## uncoated beta-Mo2N(001), ordered monolayer of the carboxylic acid C13H26O2 (R-COOH → RCOO* + ½ H2, R = dodecyl), molecules packed at 5.54 per nm², 1 to a cell
optB88-vdW on rev-vdW-DF2 geometries results
remark: not checked against measurements; r2SCAN+rVV10's magnetism here may be an artefact; the uncoated surface has a lower, rebuilt form
energy of reaction per attached molecule starting from the unfunctionalised substrate and the gas (negative if downhill): -3.87 eV

## clean (110) facet of RuAl, ordered monolayer of the carboxylic acid C5H10O2 (R-COOH → RCOO* + ½ H2, R = butyl), molecules packed at 3.19 per nm², 2 to a cell
BEEF-vdW on rev-vdW-DF2 geometries results
remark: not checked against measurements; r2SCAN+rVV10's magnetism here may be an artefact
energy of reaction per attached molecule starting from the unfunctionalised substrate and the gas (negative if downhill): -1.34 eV
Φ_bare: 4.91 eV

## bare tetragonal SrTiO3(001), TiO2-ended, ordered monolayer of the sulfonic acid C6H6O3S (R-SO3H → RSO3* + H*, R = phenyl, H* on a surface anion), 3.3 molecules per nm², 1 per cell
optB88-vdW on rev-vdW-DF2 geometries results
remark: not checked against measurements
energy of reaction per attached molecule starting from the unfunctionalised substrate and the gas (negative if downhill): -3.19 eV

## bare Re(0001), ordered monolayer of the phosphonic acid C10H6F17O3P (R-PO(OH)2 → RPO3H* + ½ H2, R = 1H,1H,2H,2H-perfluorodecyl), 3.05 molecules per nm², 1 per cell
rev-vdW-DF2 results
remark: not checked against measurements
energy of reaction per attached molecule starting from the unfunctionalised substrate and the gas (negative if downhill): -2.77 eV
reaction energy per unit area relative to the uncoated surface and gas-phase molecules (negative = favorable): -8.4 eV/nm²
Φ_bare: 5.26 eV

## uncoated rutile-phase GeO2(110), ordered monolayer of the sulfonic acid C12H26O3S (R-SO3H → RSO3* + H*, R = dodecyl, H* on a surface anion), molecules packed at 2.8 per nm², 1 to a cell
optB88-vdW on rev-vdW-DF2 geometries results
remark: not checked against measurements; sensitive to the slab's thickness
energy of reaction per attached molecule starting from the unfunctionalised substrate and the gas (negative if downhill): -3.69 eV

## bare (110)-oriented tantalum surface, ordered monolayer of the amine C8H19N (R-NH2 → RNH2*, R = octyl), molecules packed at 5.21 per nm², 2 to a cell
optB88-vdW on rev-vdW-DF2 geometries results
remark: not checked against measurements
energy of reaction per attached molecule starting from the unfunctionalised substrate and the gas (negative if downhill): -1.77 eV

## clean (10-10) facet of GaN, ordered monolayer of the carboxylic acid C7H6O2 (R-COOH → RCOO* + H*, R = phenyl, H* on a surface anion), molecules packed at 2.43 per nm², 2 to a cell
r2SCAN+rVV10 on rev-vdW-DF2 geometries results
remark: not checked against measurements
energy of reaction per attached molecule starting from the unfunctionalised substrate and the gas (negative if downhill): -4.01 eV

## bare (111)-oriented silver surface, ordered monolayer of the phosphonic acid C11H25O4P (R-PO(OH)2 → RPO3H* + ½ H2, R = 11-hydroxyundecyl), molecules packed at 3.97 per nm², 2 to a cell
BEEF-vdW on rev-vdW-DF2 geometries results
remark: not checked against measurements
energy of reaction per attached molecule starting from the unfunctionalised substrate and the gas (negative if downhill): -1.48 eV
Φ_bare: 4.67 eV

## bare (111)-oriented aluminum surface, ordered monolayer of the thiol C11H25NS (R-SH → RS* + ½ H2, R = 11-aminoundecyl), molecules packed at 4.15 per nm², 2 to a cell
r2SCAN+rVV10 on rev-vdW-DF2 geometries results
remark: not checked against measurements; a thicker slab binds a little more weakly
energy of reaction per attached molecule starting from the unfunctionalised substrate and the gas (negative if downhill): -2.09 eV

## uncoated rutile-phase TiO2(110), ordered monolayer of the carboxylic acid C9H18O2 (R-COOH → RCOO* + H*, R = octyl, H* on a surface anion), molecules packed at 5.23 per nm², 2 to a cell
rev-vdW-DF2 results
remark: not checked against measurements; sensitive to the slab's thickness; not every molecule is bonded to the surface; protons moved, so the layer isn't quite the equation's product
energy of reaction per attached molecule starting from the unfunctionalised substrate and the gas (negative if downhill): -1.93 eV
reaction energy per unit area relative to the uncoated surface and gas-phase molecules (negative = favorable): -10.1 eV/nm²

## bare (0001)-oriented ruthenium surface, ordered monolayer of the carboxylic acid C7HF5O2 (R-COOH → RCOO* + ½ H2, R = pentafluorophenyl), molecules packed at 2.65 per nm², 1 to a cell
BEEF-vdW on rev-vdW-DF2 geometries results
remark: not checked against measurements
energy of reaction per attached molecule starting from the unfunctionalised substrate and the gas (negative if downhill): -1.34 eV
Φ_bare: 5.24 eV

## clean Ta-terminated θ-TaN(0001), ordered monolayer of the carboxylic acid C19H38O2 (R-COOH → RCOO* + ½ H2, R = octadecyl), molecules packed at 5.38 per nm², 2 to a cell
BEEF-vdW on rev-vdW-DF2 geometries results
remark: not checked against measurements; the uncoated surface has a lower, rebuilt form; a carboxylate has bent over, and binds through its carbon too
energy of reaction per attached molecule starting from the unfunctionalised substrate and the gas (negative if downhill): -3.17 eV

## 4H-SiC(0001), with one OH on each top Si atom, ordered monolayer of the aminosilane C12H29NSi (O-H* + R-SiMe2(NMe2) → O-SiMe2R* + HNMe2, R = octyl), 2.44 molecules per nm², 1 per cell
BEEF-vdW on rev-vdW-DF2 geometries results
remark: not checked against measurements; on the hexagonally stacked one of this polytype's two terraces
energy of reaction per attached molecule starting from the unfunctionalised substrate and the gas (negative if downhill): -0.24 eV

## clean (100) facet of MgO, ordered monolayer of the alcohol C8H18O (R-OH → RO* + H*, R = octyl, H* on a surface anion), molecules packed at 3.25 per nm², 2 to a cell
BEEF-vdW on rev-vdW-DF2 geometries results
remark: not checked against measurements; protons moved, so the layer isn't quite the equation's product
energy of reaction per attached molecule starting from the unfunctionalised substrate and the gas (negative if downhill): -1.00 eV

## clean (1-102) facet of α-phase Al2O3, ordered monolayer of the alcohol C10H5F17O (R-OH → RO* + H*, R = 1H,1H,2H,2H-perfluorodecyl, H* on a surface anion), molecules packed at 2.74 per nm², 2 to a cell
BEEF-vdW on rev-vdW-DF2 geometries results
remark: not checked against measurements
energy of reaction per attached molecule starting from the unfunctionalised substrate and the gas (negative if downhill): -2.22 eV

## bare (111)-oriented rhodium surface, ordered monolayer of the thiol C10H5F17S (R-SH → RS* + ½ H2, R = 1H,1H,2H,2H-perfluorodecyl), molecules packed at 2.3 per nm², 1 to a cell
BEEF-vdW on rev-vdW-DF2 geometries results
remark: not checked against measurements
energy of reaction per attached molecule starting from the unfunctionalised substrate and the gas (negative if downhill): -2.23 eV
Φ_bare: 5.36 eV